First-principles data

indium zinc oxide (amorphous, 1 In per 2 Zn), O atom (bonded to 1 In and 3 Zn; 3.47 Å from the defect) at interstitial H (charge -1; as a hydroxyl; nearest metals Zn at 2.3 Å, Zn at 2.4 Å, Zn at 2.5 Å, In at 2.8 Å and Zn at 3.0 Å) by LAK on r²SCAN geometries (remark: such values missed their lab check; a learned potential made the glass; metals trap two of the electrons, and in HSE06 such forms are almost never as stable as charge +1) -> NQCC C_Q for ¹⁷O 2.12 MHz
InGaZnO4 (amorphous), O atom (bonded to 1 In, 1 Ga and 1 Zn; 2.93 Å from the defect) at interstitial H (charge -1; as H on metal; nearest metals In at 1.8 Å, Zn at 2.0 Å, Ga at 2.9 Å, Ga at 3.0 Å and Ga at 3.2 Å) by r2SCAN (remark: such values missed their lab check; a learned potential made the glass; usually not the lowest form at this charge; includes a lasting rearrangement of the glass) -> NQCC C_Q for ¹⁷O 5.25 MHz, EFG tensor asymmetry 0.81
a-In–Ga–Zn–O with cation ratio In:Ga:Zn = 1:3:6, O atom (bonded to 1 In and 3 Zn; 3.64 Å from the defect) at an O vacancy (charge +2; the missing O was bonded to 1 Ga and 3 Zn; nearest metals Zn at 2.1 Å, Ga at 2.3 Å, Zn at 2.5 Å, Zn at 2.6 Å and Zn at 3.1 Å) by r2SCAN (remark: such values missed their lab check; a learned potential made the glass; includes a lasting rearrangement of the glass) -> NQCC C_Q for ¹⁷O -2.52 MHz, EFG tensor asymmetry 0.31
a-In–Ga–Zn–O with cation ratio In:Ga:Zn = 10:1:1, O atom (bonded to 4 In at 2.21 to 2.23 Å), defect-free quenched configuration #4 by r2SCAN (remark: such values missed their lab check; a learned potential made the glass) -> NQCC C_Q for ¹⁷O 2.56 MHz, EFG tensor asymmetry 0.70